Ti$_9$Ge$_2$Te$_{16}$ [Cm], dopants close together by MACE-MPA-0 (machine-learned potential) (remark: doubtful: it includes the strain energy of another functional's geometry) => pair binding energy (negative = bound) -0.033 eV
alpha-NbO2 [I41/a], neutral Nb vacancy (site 2 of 2), 48-atom cell by r²SCAN => mean outward relaxation of the nearest neighbours around the defect 0.147 Å, largest host-atom relaxation distance 0.417 Å
Pd$_9$Sn$_2$Pb [P$\bar{3}$m1] by DFT-LDA => volume 15.6 Å³ per atom
MnIrCoAl [F-43m], (110) surface, 6.2 Å film by HSE => computed VBM–CBM gap 0.00 eV
SrMg$_5$ [P4/mmm] by MGGAC (remark: doubtful) => density of states N(E) averaged over approximately E$_F$ ± 0.4 eV 0.388 states/eV per atom
Cs$_2$CaI$_4$ [I4/mmm], (100) slab, 15.1 Å thick film by HISS => VBM depth below vacuum 6.40 eV
clinohedrite (CaH$_2$ZnSiO$_5$), neutral native O interstitial, periodic cell with 40 atoms by GGA-PBEsol => computed maximum gap around the Fermi energy 3.690 eV, computed energy gap between occupied and unoccupied states 3.690 eV
CoNi$_2$Sb [P4/mmm], Pb replacing Sb, 1-in-8 replacement by GGA-PBEsol => density of states N(E) averaged over approximately E$_F$ ± 0.4 eV 0.965 states/eV per atom
Y$_5$Ir$_2$Sb [Fmmm], neutral Ir on the Sb site, 32 atoms per supercell, pure elements as reference by BEEF-vdW (remark: doubtful: it includes the strain energy of another functional's geometry) => formation enthalpy 0.64 eV
RbKHgTe [F-43m], Sr substituting for K, 1 in 8 by GGA-PBEsol (remark: doubtful: the moment doesn't fit the electron count, so bands are partly filled on this k-mesh) => M$_{tot}$ per cell 0.628 μB, largest on-site spin moment 0.026 μB
Ir$_2$BiAsS$_2$ [P2$_1$] by GGA-PBEsol => aggregate compressional wave velocity V$_P$ 4.986 km/s, polycrystalline transverse sound velocity 2.837 km/s, Debye temperature from elastic wave velocities 360.2 K
RuCoZn$_6$ [Pmm2] by BEEF-vdW => density of states N(E) averaged over approximately E$_F$ ± 0.4 eV 0.450 states/eV per atom
BeZnSe$_2$ [P$\bar{4}$m2], neutral native Be interstitial, periodic cell with 32 atoms by r²SCAN => largest host-atom relaxation distance 2.192 Å
Cd$_5$STe$_4$ [I$\bar{4}$m2], (100) slab, 6.8 Å thick film by HLE16 => VBM depth below vacuum 6.59 eV
BaZn$_2$Al [R3m], (11$\bar{2}$0) slab, 8.7 Å thick film by vdW-DF-cx => surface energy 1.04 J m⁻²
Ti4InC2P [P-6m2], (11-20) surface, 7.8 Å film by r²SCAN => density of states N(E) averaged over approximately E$_F$ ± 0.2 eV 0.519 states/eV per atom
RbNaPtC6N6 [P312] by DD-RSH-CAM => computed VBM–CBM gap 9.98 eV
In$_3$Al$_4$As$_7$ [Cm], O replacing As (site 1 of 7), 1-in-21 replacement by r²SCAN (remark: doubtful: the moment doesn't fit the electron count, so bands are partly filled on this k-mesh) => computed energy gap between occupied and unoccupied states 0.000 eV
Ba$_3$Mg$_2$In$_7$ [C2/m], neutral vacancy on the In sublattice (6-fold site), 36 atoms per supercell, pure elements as reference by r²SCAN => formation enthalpy 1.24 eV
2H-BaNiO3 [P63/mmc], Si substituting for Ni, 1 in 6 by HSE => lattice parameter a 5.650 Å, c-axis lattice parameter 4.753 Å, average distance from the impurity site to the 6 nearest atoms 1.787 Å, change in cell volume per atom -0.300 %
ScIrSn [P4/nmm], Zr replacing Sc, 1-in-8 replacement by r²SCAN => lattice parameter a 4.245 Å, c-axis lattice parameter 6.676 Å, average distance from the impurity site to the 9 nearest atoms 2.932 Å, change in cell volume per atom -0.210 %
Cu2BiSbS2F4 [Amm2] by PET-MAD-S 1.6 (machine-learned potential) => formation energy per atom -1.40 eV atom⁻¹
Pt$_5$Ga$_3$ [Pbam] by PET-OMat-S (machine-learned potential) => formation energy per atom -0.55 eV atom⁻¹
WMo$_2$C$_3$ [P$\bar{6}$2m], P replacing C, 1-in-18 replacement by r²SCAN => lattice parameter a 5.079 Å, c-axis lattice parameter 2.847 Å, average distance from the impurity site to the 6 nearest atoms 2.308 Å, change in cell volume per atom 2.262 %
YPd$_5$Al$_2$ [Fmmm], Ni replacing Al, 1-in-8 replacement by N12 => density of states N(E) averaged over approximately E$_F$ ± 0.4 eV 0.411 states/eV per atom
CaMg4Au2 [P42/mnm], Sr substituting for Ca, 1 in 4 by r²SCAN => lattice parameter a 8.332 Å, c-axis lattice parameter 4.466 Å, average distance from the impurity site to the 18 nearest atoms 3.599 Å, change in cell volume per atom 1.026 %
Ta$_5$MoN$_6$ [P31m], As replacing N (next to 5 Ta), 1-in-18 replacement by r²SCAN => density of states N(E) averaged over approximately E$_F$ ± 0.4 eV 0.285 states/eV per atom
Rh2AgSn4 [R-3m], (10-11) surface, 10.9 Å film by PBEsol+DMFT => largest paramagnetic-state d-shell local moment at long times 0.063 μB, max. d-shell μ$_{inst}$ 1.126 μB, ratio of the quasiparticle effective mass to the band mass 1.040
monoclinic WO$_3$ [P2$_1$/c] by GW (G0W0 from r2SCAN) (remark: doubtful: the cell's symmetry or starting geometry may have kept it from a lower structure) => computed maximum gap around the Fermi energy 3.044 eV, computed energy gap between occupied and unoccupied states 3.044 eV [expt.: band gap = 2.6 eV]
CuIn$_2$AsS$_2$ [I$\bar{4}$m2], Cl replacing S, 1-in-10 replacement by HSE (remark: doubtful: it includes the strain energy of another functional's geometry) => energy of substitution 0.67 eV
MnNiZn$_6$ [P4/mmm] by rev-vdW-DF2 => magnetic moment 0.34 μ_B/atom
RbK2I3 [Immm] by PET-OMat-S (machine-learned potential) => B$_0$ 10 GPa